First-principles data

Calculations on Au_Zn in wurtzite zinc oxide in #186 (total magnetic moment 0 μB for q = +1 and 1 μB for q = 0) with HISS + one-dimensional multiphonon theory with HSE06 coupling (remark: a lower electronic state was found; one vibration describes it poorly; near or past the s-wave limit, so it only shows fast capture; such values missed their lab check badly, and real capture can be far faster) yield a direct NMP hole capture cross section, 300 K, charge state 0 of 3.2e-14 cm².

With r2SCAN ΔSCF, we obtain for Cl_S in zinc-blende ZnS in #216 (charge +1, atom: Zn with 3 S at 2.28 to 2.29 Å and 1 Cl at 2.57 Å, 2.6 Å from the defect) (remark: such values missed their lab check, which had only other elements) a Zn 2p core-level shift (CLS) referenced to the ideal bulk crystal of 0.78 eV, a Zn 2p BE shift due to initial-state effects, relative to the perfect lattice of 0.68 eV and a screening contribution to the Zn 2p binding-energy shift with respect to the pristine crystal of 0.10 eV.

Calculations on the gas-phase ligand-exchange reaction MoCl5 + Al(C2H5)3 → Mo(C2H5)Cl4 + Al(C2H5)2Cl with CCSD(T)//ωB97X-D3(BJ) (remark: not checked against measurements) yield a ΔH of reaction at 298 K of -122.8 kJ mol⁻¹.

With LAK on r2SCAN geometries, we obtain for an O atom (bonded to 2 In and 2 Zn; 3.45 Å from the defect) at an O vacancy (charge +2; the missing O was bonded to 1 In and 3 Zn; nearest metals Zn at 2.0 Å, Zn at 2.2 Å, Zn at 2.5 Å, In at 2.6 Å and In at 3.3 Å) in a-InZnO (In:Zn = 1:5) (remark: such values missed their lab check; a learned potential made the glass; the sign means little, as η is near 1) a ¹⁷O quadrupole coupling constant (C_Q) of 1.00 MHz.

Calculations on C_O–N_O in o-hafnia in #29 (defect charge 0, O site with CN = 4, C1 point symmetry) with RPBE at r2SCAN's lattice yield a d(C–N) at the defect of 1.456 Å.

Calculations on one Si atom on freestanding graphene bearing a divacancy whose 4 pore-rim carbon atoms have been exchanged for N with RPBE-D3(0) on r2SCAN+rVV10 geometries (remark: barely checked against measurements) yield an E_ads at the preferred site (vs. isolated atom, > 0 if bound) of 5.98 eV and an energy relative to an adatom on the pristine sheet, at its deepest site of -5.55 eV.

With DD-RSH-CAM, we obtain for Ce_Y in YAl3N4 in #8 (chemically ordered alloy) (remark: less sure for a partly filled d or f shell; not checked against measurements) a (0/1+) donor level above the valence band of 2.92 eV and a (0/1+) donor level below the conduction band of 1.34 eV.

With DD-PBE0 on HSE06 geometries, we obtain for B_Al–B_Al in wurtzite aluminum nitride in #186 (charge +1, spin 1/2, about C1 symmetry, nucleus: N with 4 Al at 1.87 to 1.90 Å, 2.92 Å from the atom with the most spin) an isotropic ¹⁴N hfcc of 1.95 MHz, a ¹⁴N anisotropic hyperfine constant b (A∥ = a + 2b) of 1.58 MHz, a ¹⁴N quadrupole coupling constant e²qQ/h of 0.09 MHz and a net spin within the atom's Voronoi cell of 0.025 electrons.

With RPBE + harmonic transition-state theory on rescaled rev-vdW-DF2 geometries and vibrations, we obtain for inward diffusion of F at the Mo(111) surface (the most weakly bound atom of an adsorbed layer of 5.8 F atoms/nm² (3 per cell), with the others left on the surface, from its most stable site on the surface to that up to 2.15 Å deep) (remark: not checked against measurements; metastable, as a structure with another adatom moved lies lower; a lower route may have been missed) a decimal logarithm of the rate constant k in reciprocal seconds at 200 °C of -50.0, a decimal logarithm of the rate constant k in reciprocal seconds at 300 °C of -39.1 and a decimal logarithm of the rate constant k in reciprocal seconds at 400 °C of -31.5.

Calculations on Ga diffusion via vacancies in RuTi in #221 (substitutional on the Ru site, paired with V_Ru) with RPBE on r2SCAN geometries (remark: the same calculation in r2SCAN missed its lab check; an upper bound) yield a Q at fixed vacancy concentration of 3.83 eV.

With DFT-HSE06, we obtain for N on P's site next to interstitial H in zinc-blende InP in F-43m (charge 0, spin 1/2, about C3v symmetry, nucleus: In with 1 H at 2.32 Å and 3 P at 2.55 Å, with the most spin) (remark: the isotropic part lacks core polarization) a ¹¹⁵In HFC tensor principal value closest to zero of 1999 MHz, an A(¹¹⁵In) principal value (second largest in magnitude) of 1999 MHz and a largest-magnitude principal component of the indium-115 hyperfine interaction of 2404 MHz.

Calculations on gaseous MoCl3(NCMe)2 (name: bis(acetonitrile)trichloromolybdenum) with binary-encounter-Bethe (BEB) theory on G0W0 levels//ωB97X-D3(BJ) (remark: not checked against measurements) yield a 50 eV total electron ionisation (EI) cross-section of 30.8 Å², a 70 eV total electron ionisation (EI) cross-section of 31.8 Å², a 100 eV total electron ionisation (EI) cross-section of 30.5 Å², a 200 eV total electron ionisation (EI) cross-section of 23.7 Å², a 500 eV total electron ionisation (EI) cross-section of 13.7 Å² and a 1000 eV total electron ionisation (EI) cross-section of 8.25 Å².

Calculations on the 3rd TS of W-O scission in WO3 wet etching (etchant HF, water solvent, cluster model WO2(OH)-OWO2OH) (3 further explicit waters, etchant at 1 mol/L, a path on which the metal first binds the new group; at this point: W-O breaks) with B3LYP-D4/C-PCM yield a length of the W–O bond to the leaving group of 3.234 Å and an imag. freq. (abs. value) of 67 1/cm.

Calculations on the gas-phase protolysis Nb(CH3)3Cl2 + HI → Nb(CH3)3ClI + HCl with transition-state theory with Eckart tunneling on PW6B95-D3(BJ)//ωB97X-D3(BJ) (remark: the same calculation in ωB97M-V missed its lab check on rates) yield a log10(k∞/cm³ molecule⁻¹ s⁻¹) at 100 °C of -21.3, a log10(k∞/cm³ molecule⁻¹ s⁻¹) at 200 °C of -19.6, a log10(k∞/cm³ molecule⁻¹ s⁻¹) at 300 °C of -18.5 and a log10(k∞/cm³ molecule⁻¹ s⁻¹) at 400 °C of -17.7.

With optB86b-vdW, we obtain for a PtSSe (S-Pt-Se from the bottom) on HfS2 bilayer in AbC AbC stacking (atomic planes listed from the bottom, A/B/C for anions, layers strained to share one in-plane unit cell) (remark: not checked against measurements) a valence band maximum with respect to the top-surface vacuum level of -5.499 eV and an EC − E_vac,top of -4.738 eV.

With DFT-HSE06, we obtain for interstitial O near the a-HfO2/a-In2O3 interface (2.4 Å from interface 1 inside amorphous HfO2, coordinated by 1 Hf + 2 O in the +2 charge state and by 2 Hf + 2 In in the -2 state) (remark: one site in one model; a metastable level; the defect moves or rebonds away from this site; this method missed its lab check; includes rebonding) an ε_vert(-1→-2) − E_VBM(a-In2O3) of 2.57 eV, an E_relax after vertical transition (-1 → -2) of 1.58 eV and a configuration coordinate displacement ΔQ for the -1/-2 transition of 12.9 amu^½ Å.

Calculations on a surface O atom (bonded to 2 Zr, and to O of the adsorbate; 0.1 Å above the adsorbate-free surface's top heavy atom) beside intact adsorbed O3 on bare monoclinic ZrO2(-111) (coverage 0.75 per nm²) with r2SCAN ΔSCF on r2SCAN+rVV10 geometries (remark: its lab check passed, but had no case like this) yield a ΔBE_initial(O 1s) vs. substrate peak of 1.82 eV.

With DFT-PBEsol, we obtain for the band of the Si-O stretch of OH bonded to Hf and Si (one mode per cell) at the reacting site after the step Ge-O-H* + HfCl4 → Ge-O-HfCl3* + HCl (earlier: GeCl4 binds at O-H and loses Cl as HCl, then H2O replaces the grafted group's Cl with OH, releasing HCl (three times)) on α-cristobalite SiO2(101) with 4.9 single silanols per nm² (1.6 nm² cell) (remark: not checked against measurements; the product may have lower forms; less sure, as it couples to atoms that were held; rough, from few k-points) an infrared band strength per cell, summed over the two in-plane axes of 480 km/mol.

With TASK, we obtain for N on Si's site near the interface of pseudomorphic Si0.75Ge0.25 on Si(001) (0.3 Å deep in Si0.75Ge0.25, measured from interface 1) (remark: one site in one model; one charge is only metastable; the same calculation in HSE06 missed its lab check) a +1/0 CTL relative to the Si0.75Ge0.25 VBM of -0.19 eV.

With harmonic transition-state theory on RPBE//rev-vdW-DF2, we obtain for Si2Cl6* dissociation to SiCl2SiCl3* and Cl* on the Ni/Si-terminated NiSi(111) surface at a preadsorbed PF3 coverage of 2.6 nm⁻² (slab area 1.16 × 10⁻¹⁴ cm² per cell) (remark: the saddle is mainly another motion than the bond's breaking; may be too fast, as any rise to the separated fragments isn't counted) a log10 of the reactive sticking probability at 300 °C, assuming no blocking by the layer of -21.2.

Calculations on an adlayer of Me-amd on Al/Cu-terminated θ-CuAl2(101) (1.41 nm² cell, Me-amd: N,N'-dimethylacetamidinate) with RPBE//rev-vdW-DF2 (remark: not checked against measurements; the surface itself rearranges) yield an average formation energy per adsorbate at a coverage of 2.1 nm⁻², relative to gas-phase CH4, NH3 and H2 of 4.95 eV and an average formation energy per adsorbate at a coverage of 2.8 nm⁻², relative to gas-phase CH4, NH3 and H2 of 5.09 eV.

Calculations on Sn diffusion via vacancies in NbAl3 (niobium trialuminide) in #139 (substitutional on the Al site, paired with V_Al) with optB86b-vdW on r2SCAN geometries (remark: not checked against measurements; activation energies built on it missed their lab check) yield a migration barrier within the (001) plane of 0.92 eV, an upper bound on the migration barrier for three-dimensional diffusion of 1.58 eV and a highest saddle-point energy for solute jumps, relative to the most stable solute–vacancy pair of 0.82 eV.

Calculations on 3-atom Zn cluster on the Ti(0001) surface (most stable structure located, not reacted with the substrate) with RPBE (remark: the same calculation in r2SCAN+rVV10 missed its lab check; the slab's magnetism may be an artefact) yield a cluster binding energy per atom vs. separated adatoms on the surface (positive = bound) of 0.05 eV, a detachment energy of one atom to an isolated adatom of 0.09 eV, an E_f/atom, referenced to the bulk metal of -0.49 eV and an Eb = (E_slab + n E_atom − E_cluster/slab)/n of 1.23 eV.

Calculations on O on As's site next to interstitial H in zinc-blende AlAs in F-43m (charge +2, atom: O with 1 H at 0.98 Å and 2 Al at 1.93 Å, part of the defect) with PBEsol ΔSCF on r2SCAN geometries (remark: such values missed their lab check; one k-point can split like atoms by about 0.3 eV) yield an O 1s binding energy minus that of oxygen substituting for arsenic in charge state +1 of 1.51 eV.

Calculations on Pt on Hf's site in HfZrO4 in P-1 (an ordered alloy, with the pure elements as reservoirs) with r2SCAN with HSE06 band edges (remark: not checked against measurements) yield a midgap formation energy of 10.64 eV and a lowest-formation-energy charge state at midgap of 0.00 e.

With DFT-r2SCAN, we obtain for Pt on Si's site in zinc-blende SiGe in F-43m (an ordered alloy, charge -2) (remark: such values missed their lab check; metastable, as the same atoms form a lower defect; the ground state's spin is unsure; one k-point can split like atoms by about 0.3 eV; the frozen core may make Si's shifts 10 to 20% too large) an initial-state Si 2p BE shift vs. the perfect crystal (avg. of 2 atoms, 3.8 Å from defect center) of -0.49 eV, a mean Si 2p BE shift vs. defect-free bulk in the initial-state approximation (4 atoms 3.9 Å from the defect centre, lower-valued of 2 groups at this distance) of -0.59 eV, an initial-state Si 2p core-level binding energy shift relative to the pristine crystal, averaged over 2 atoms at 3.9 Å from the defect center (higher value of 2 inequivalent site types at that distance) of -0.50 eV, an initial-state Si 2p BE shift vs. the perfect crystal (avg. of 3 atoms, 4.0 Å from defect center) of -0.67 eV and a Si 2p binding energy shift relative to defect-free bulk in the initial-state approximation (single atom 4.1 Å from the defect centre) of -0.66 eV.

With rev-vdW-DF2, we obtain for a bilayer of GaSe-type Ga2SSe (Se-Ga-Ga-S from the bottom) on GaSe sliding from AbbA BccB to AbbA CaaC stacking (atomic planes listed from the bottom, A/B/C for anions, layers strained to share one in-plane unit cell) (remark: not checked against measurements) a unit-cell parameter of 3.736 Å, a change in the electrostatic potential jump, upper minus lower vacuum of 49.7 mV and a 2D switchable OOP polarization (half the absolute change in dipole moment per area) of 0.220 pC/m.

With r2SCAN-D4/SMD//B3LYP-D4, we obtain for Ti-N scission by HF2⁻ at an oxidized Ti nitride surface (aqueous, cluster model TiF3-NH2) (extra explicit waters: 3, etchant: 1 M, path: new group binds to the metal first) (remark: this method missed its lab check; includes the metal's uptake of water; the metal may hold too few waters) a ΔG of the reactant complex vs. separated reactants (25 °C) of -107.4 kJ mol⁻¹, a relative Gibbs energy of TS1 (Ti-F formation, 25 °C, separated reactants taken as zero) of -73.4 kJ mol⁻¹, a Gibbs energy with respect to the infinitely separated reactants of the intermediate with the bond intact and a new group other than water coordinated to the metal at 25 °C of -131.1 kJ mol⁻¹, a G(TS2) − G(separated reactants) for the Ti–N bond-breaking step at 25 °C of -84.8 kJ mol⁻¹ and a Gibbs free energy of the product complex relative to the separated reactants at 25 °C of -162.3 kJ mol⁻¹.

With HSE06 on r2SCAN geometries, we obtain for the 24 Ga atoms in a-InGaO (In:Ga = 2:1) (defect-free, melt-quenched sample 6) (remark: such values missed their lab check; a learned potential made the glass) a site-averaged absolute value of C_Q for ⁷¹Ga (all Ga sites) of 17.3 MHz, a mean abs(C_Q) of ⁷¹Ga (11 sites, Ga–O CN = 4) of 19.1 MHz and a mean abs(C_Q) of ⁷¹Ga (12 sites, Ga–O CN = 5) of 15.8 MHz.

With DFT-r2SCAN, we obtain for amorphous Ta2O5 with one added Ni atom (net charge +3, Fermi energy at midgap, cell average over ground-state sites) (remark: not checked against measurements; a learned potential made the glass) a solution energy referenced to bulk Ni of 0.65 eV and a solution energy relative to an isolated Ni atom of -3.94 eV.

Calculations on the band of the torsion of CH3 bonded to C (the higher in wavenumber of 2 such; one mode per cell) at the reacting site after the step SiH3(NiPr2) → SiH3* + NiPr2* on clean Ru(0001) (computational cell 1.0 nm² in area) with r2SCAN+rVV10 (remark: not checked against measurements; the product may have lower forms) yield an integrated IR absorption intensity per cell, polarised along the surface normal of 0.5 km/mol.

With rev-vdW-DF2 on r2SCAN+rVV10 geometries, we obtain for one Ne atom in SiOCN glass (H atomic fraction 11%, model stoichiometry Si40O40N18C10H14) (at one cell's bottleneck, in a ring of 8 Si, 2 C, 1 N and 5 O atoms, centred 2.07 Å from the nearest atom of the undisturbed glass, closest contact Ne to H 2.28 Å) (remark: not checked against measurements; the glass is a bond-switching model) an overall permeation barrier along the optimal minimum-energy path (MEP) through the glass, referenced to the isolated gas species of 0.50 eV and a migration barrier from the lowest-energy site to the highest saddle point on the most favorable path through the glass of 0.61 eV.